Task: estimate the HSE06 ΔSCF on r2SCAN+rVV10 geometries result for a Cl atom (bonded to As of the surface) of reacted ClF3 (split into Cl (on As), F (on As) and 2 × F (on Ga)) on pristine GaAs (110) facet (surface coverage 0.74 nm⁻²) (remark: its lab check passed, but had no case like this; other products may be lower).
Answer: Cl 2p3/2 binding energy (referenced to the vacuum level of the adsorbate-free surface, calibrated to one measured line) 203.51 eV

Task: estimate the ωB97X-D3(BJ) result for the gas-phase ligand exchange Ti(CH3)2Cp2 + Zn(C2H5)2 → Ti(C2H5)(CH3)Cp2 + Zn(C2H5)(CH3).
Answer: entropy of activation at 298 K and 1 bar (singlet pathway, from separated reactants) -224.4 J/(mol K) and ZPE correction to the singlet barrier height measured from the isolated reactants 10.9 kJ/mol

Q: What does RPBE//rev-vdW-DF2 give for the reaction CH3C(O)2CHC(CH2)O* + O* → CH3C(O)2CC(CH2)O* + OH* on Mo(111)?
A: The energy barrier measured from the isolated adsorbed reactants is 1.64 eV.

Task: estimate the optB86b-vdW on r2SCAN geometries result for Sc diffusion by exchange with a vacancy in RuTi [Pm-3m, cubic] (Sc_Ru + V_Ru start, lowest-energy pair with Sc on the Ti site, rich limits from the elemental phases or spontaneous vacancy formation, competing phases ignored) (remark: the same calculation in r2SCAN missed its lab check; a structure wasn't relaxed in its final electronic state; may not be converged with the cell's size; an upper bound; diffusion in real samples may be far faster).
Answer: Ea for diffusion, equilibrium cv, Ru-rich 6.37 eV and Ea for diffusion, equilibrium cv, Ti-rich 4.85 eV

Task: estimate the r²SCAN result for interstitial H near the interface of amorphous Al2O3 on β-Ga2O3(-201) (4.7 Å into the amorphous Al2O3 from interface 1, bonded to 1 O at charge +1, bonded to 2 Al at charge -1) (remark: one site in one model; one charge is only metastable; its depth differs with its charge; the same calculation in HSE06 missed its lab check).
Answer: (+1/0) defect level above EV of β-Ga2O3 5.73 eV and (+1/-1) defect level above EV of β-Ga2O3 4.20 eV

Task: estimate the r2SCAN+rVV10 result for the reaction Si-O + HBr → Si-Br + H-O of one molecule with one Si-O bond in fluorinated silicate glass (SiOF) containing 7 at.% F (Si36F8O68 cell) (at one 1.59 Å bond picked as typical, with the attacked Si bonded to 1 F and 3 O, and the leaving O to 2 Si at an angle of 153° to the bond) (remark: the glass is a bond-switching model; the attacked bond doesn't fully break).
Answer: zero-point vibrational energy (ZPVE) correction to the saddle-point energy relative to the free molecule and the gas-free glass 0.12 eV and ZPE(products) − ZPE(free reactant molecule) − ZPE(empty glass) 0.15 eV

Q: What does r²SCAN give for an H atom (of a hydroxyl; nearest O at 0.967 and 2.50 Å; its O has Zn at 2.06 Å (which has 4 O), Zn at 2.07 Å (4 O), In at 2.27 Å (5 O)) at an O vacancy holding two H (charge +2; as one H on metal and a hydroxyl; the missing O was bonded to 3 In and 1 Zn; nearest metals In at 2.1 Å, In at 2.1 Å, Zn at 2.5 Å, In at 2.6 Å and Zn at 3.2 Å) in amorphous oxide with a metal composition of In:Ga:Zn = 2:1:3 (remark: such values missed their lab check, which had only other elements; a learned potential made the glass)?
A: The ²H quadrupolar coupling constant (C_Q) is 0.300 MHz and the electric field gradient asymmetry parameter is 0.01.

Q: What does HISS give for the vacancy-Al pair (V_{Ga}–Al_{Zn}) in InGaZnO4 [P2/m, monoclinic] (ordered cations, spin moment of 1 μB in the -1 charge state and 0 μB in the -2 charge state) (remark: one charge is never the lowest (negative U); the same atoms are lower as another defect; from an extrapolated curve; such barriers missed their lab check, and real ones can be far lower)?
A: The Eb,p (classical, CC diagram, q = -2 before capture) is 0.13 eV.

Q: What does rev-vdW-DF2 give for Mo(PF3)6 on Si-terminated tetragonal MoSi2(112) in the presence of preadsorbed molybdenum (19.4 × 10¹⁴ atoms/cm²) (periodic surface cell of 1.65 square nanometres) (remark: this method missed its lab check on clean surfaces)?
A: The adsorption energy (negative values indicate binding) is -0.76 eV.

Task: estimate the HSE result for P_W point defect in suspended monolayer 2H-WSe2 (remark: the spin is unsure; such sites, shapes and spins missed their lab check).
Answer: net spin magnetic moment (q = +1) 2 Bohr magnetons

Q: What does PBEsol on HSE06 geometries give for a C vacancy (charge 0; 1.3 Å into the 4H-SiC from the interface at the Si face (0001) of 4H-SiC; nearest its centre are O at 1.1 Å, Si at 1.8 Å and Si at 1.9 Å) in a stack of SiO2/4H-SiC (polar faces) (remark: atoms' shifts narrowly missed their lab check; one small model of the interface; atoms move off their sites)?
A: The initial-state Si 2p binding energy shift due to the defect, for a single atom 3.6 Å from the defect centre is 0.07 eV.

Task: estimate the LAK on r2SCAN geometries result for a Ga atom (bonded to 4 O; 3.83 Å from the defect) at interstitial H (charge -1; as a hydroxyl; nearest metals Ga at 2.4 Å, Zn at 2.5 Å, Zn at 2.6 Å, Zn at 2.6 Å and Ga at 2.7 Å) in amorphous Ga-Zn mixed oxide with a molar Ga-to-Zn ratio of 2:1 (remark: such values missed their lab check; a learned potential made the glass; metals trap two of the electrons; includes a lasting rearrangement of the glass).
Answer: ⁷¹Ga NMR quadrupolar coupling parameter C_Q 18.3 MHz